First-principles data

[hybrid DFT (HSE06)] Hf2 Mo3 Nb6 Zr1 (Cmmm): formation energy per atom = 0.00 eV per atom
[DFT (r2SCAN)] ordered ZnS0.4Se0.4Te0.2 (R3m), -1.5% biaxial strain in the (10-10) plane (remark: without LO-TO splitting): ω_max(Γ) = 339 cm^-1